When GdSc22AlTe12S24 (Pm) is calculated with r2SCAN+rVV10 (remark: the magnetic order is undecided), the total magnetic moment per atom is 0.1 μ_B/atom. We ran r2SCAN meta-GGA on Ag₈Mn₇PoF₄₈ (P1) and found that its largest local moment is 2.40 Bohr magnetons and its magnetisation μ0M is 0.00 T. When ordered Na₀.₇₅Li₀.₂₅F (Pm3̄m) is calculated with r2SCAN meta-GGA, the elastic shear modulus is 39 GPa and the E-modulus is 95 GPa. When Fe₂VAl (P4/mmm) is calculated with r2SCAN meta-GGA, the crystal density is 6.96 g/cm^3, the energy above the convex hull of competing phases is 19 meV/atom and the atomisation energy per atom is 4.64 eV/atom. When Ba₁₀V₆O₂₅ (P6̄) is calculated with HSE06 hybrid DFT, the theoretical electronic band gap is 3.6 eV. We ran r2SCAN meta-GGA on a neutral N vacancy in CeZr2N4 (Pnma) (remark: unsure) and found that its change in total cell magnetization due to one vacancy is 0.00 Bohr magnetons. When Ba₂Nb₇O₈Cl₂ (I4/mmm) is calculated with r2SCAN meta-GGA, the V/N is 15 Å3/atom. When NaYSiO₄ (Pnma) is calculated with r2SCAN meta-GGA, the elastic shear modulus is 54 GPa and the E-modulus is 137 GPa.